Crystal, Space group, Case, Functional, Remark, Result
intermetallic BaPtZnIn, "R3m, rhombohedral", +1.5% uniaxial deformation along [0001], r2SCAN meta-GGA, -, DOS near EF (about ±0.2 eV) 0.400 states/eV per atom; average band velocity magnitude at EF 5.484 10⁵ m/s; strain energy 1.001 meV atom⁻¹; applied uniaxial stress (σ > 0 for tension) 0.889 GPa
indium mercury fluoride (InHgF₃), "Pm3̄m, cubic", -, mBJ, doubtful, harmonic mean of the directional hole effective masses 0.925 mₑ
nickel palladium silver oxide (NiPdAg₂O₄), "P2/m, monoclinic", "biaxially strained by +2% in the (001) plane, cell otherwise fixed", HSE06 hybrid DFT, -, calculated bandgap 1.06 eV
intermetallic MoRu₂Ni, "P6̄m2, hexagonal", -, r2SCAN meta-GGA, -, phonon-limited basal-plane resistivity at 300 K 26.74 μΩ·cm; e-ph resistivity at 300 K (I ∥ c) 36.74 μΩ·cm; e-ph coupling constant 0.887; electronic mean free path ℓ at 300 K 2.300 nm